Simulation summary

* titanium nitride: r²SCAN net magnetization 0.00 μB per atom
* LaRh3InSe2 [R-3m]: the learned potential PET-MAD, at its own relaxed structure and not DFT's relaxed volume (MLIP only) 19.94 Å³ per atom, formation energy (MLIP relaxation, no DFT) -0.949 eV/atom, E_hull (ML potential only, no DFT relaxation) 103 meV per atom